Computed values

formula  symmetry  case  method  remark  result
Ge5S2Se2Te  Cm, #8  V(Ge)^{0} defect (next to 1 S, 3 Se and 2 Te), relative to the pure elements, supercell of 30 atoms  mBEEF  doubtful: it includes the strain energy of another functional's geometry  formation enthalpy -0.05 eV
Cu2STe  I-42d  neutral S vacancy, 32-atom cell  PBEsol+DMFT  -  largest persistent d-electron local moment in the paramagnet 0.009 Bohr magnetons; largest unscreened (instantaneous) d-shell local moment 0.421 Bohr magnetons
elpasolite BiCl6Cs2Na  -  O(Cl) defect, site fraction 1/18  PBEsol  -  substitution energy 1.98 eV
Cu6Pt  R-3, #148  -  PET-OMat-S (machine-learned potential)  -  elastic stiffness coefficient c44 39.81 GPa; maximum zone-centre vibrational frequency of the computational cell 222.0 cm⁻¹; Poisson's ratio (Voigt–Reuss–Hill average) 0.360; speed of sound (longitudinal, polycrystalline) 4.487 km s⁻¹; transverse elastic wave velocity in the polycrystal 2.095 km s⁻¹; Debye temperature from elastic constants 303.0 K
Ba2CuNi  R3m, #160  -  PBEsol  -  incompressibility 19 GPa
CoHfZn  P2_1/m, #11  -  MS-PBEl  -  density of states within about 0.4 eV of the Fermi energy 0.552 states/eV per atom
Pt4S2Se3Te3  Cm, #8  -  r2SCAN  -  density of states within about 0.4 eV of the Fermi energy 0.306 states/eV per atom
CdPbSnTe3  P1, #1  V(Cd)^{0} defect (site 1 of 2), relative to the pure elements, supercell of 36 atoms  BEEF-vdW  doubtful: it includes the strain energy of another functional's geometry  formation enthalpy 0.81 eV
AgAlCu5Rh  Pmm2, #25  -  PET-OMAD-S (machine-learned potential)  -  mean atomic volume 12.6 Å3/atom
In2La3Mg3Pd  -  (10-10)-oriented slab, approximately 13 Å thick, indexed in the ordered unit cell, with Sn on the outermost In sites  optB86b-vdW  -  computed energy band gap 0.00 eV
AgPd5Si  P4/mmm, #123  Cd(Ag) defect, site fraction 1/4  rev-vdW-DF2  doubtful: it includes the strain energy of another functional's geometry  substitution energy -0.89 eV
HfO3Pb  R3c, #161  Al(Pb) defect, site fraction 1/6  PET-OMat-S (machine-learned potential)  -  substitution energy -0.68 eV